Compound  Symmetry  System  Theory  Remark  Result
monoclinic AlCuAg$_2$Te$_4$  C2  -  PBEsol  doubtful: the differences between the cells may be largely numerical noise or rounding  lattice constant a 8.641 Å; lattice constant b 12.11 Å; lattice constant c 6.122 Å
HfRhPtAl  I-4m2  Ga substituting for Al, 1 in 8  r2SCAN  -  lattice constant a 4.117 Å; lattice constant c 7.428 Å; mean distance from the doped site to its 12 nearest neighbours 2.825 Å; change in volume per atom -0.018 %